First-principles data

We ran PBEsol on orthorhombic Sn₃Se₂Te (Immm, No. 71) and found that its average volume per atom is 28 Å³ per atom.